Calculated properties

| Compound | Symmetry | Case | Functional | Remark | Result |
|---|---|---|---|---|---|
| AlGa₄As₄Sb(1 0 0) slab | No. 44 | 6.2 Å thin film | GGA-PBE | - | ionization potential 4.72 eV |
| α-caesium chloride(1 1 0) slab | No. 221 | 17.3 Å thin film | revPBE | doubtful: it includes the strain energy of another functional's geometry | surface energy per unit area 0.05 J m⁻² |
| ZrSiC₂ | No. 160 | neutral C-on-Zr antisite, 28-atom supercell, +3.6% in-plane biaxial strain, (0001)-oriented in the ordered crystal's frame, pure-element reservoirs | GGA-PBEsol | - | energy of formation 4.47 eV |
| AlGa₃As₄ | No. 23 | neutral Al vacancy, +0.5% biaxial (100) strain, 32-atom supercell, elemental reference states | PET-OMAD-S (machine-learned potential) | - | energy of formation 3.35 eV |
| ZnMg₂O₃ | No. 164 | Zn-site Cu, substituted fraction x = 1/6 | vdW-DF-C09 | doubtful: it includes the strain energy of another functional's geometry | substitution energy E_sub 2.43 eV |
| Si₂SnGe | No. 25 | - | r²SCAN | - | cell parameter a 4.084 Å; b-axis length 12.31 Å; c lattice constant 5.759 Å |
| AlB₂P₃ | No. 156 | B-site Ge (site 1 of 2), substituted fraction x = 1/8 | GGA-PBE | - | cell parameter a 3.479 Å; c lattice constant 8.720 Å; avg. dopant–NN distance (4 neighbors) 2.334 Å; relative variation of the volume per atom 4.749 % |
| CdPbTe₂ | No. 166 | - | PET-OMAD-S (machine-learned potential) | - | elastic stiffness coefficient c44 24.19 GPa |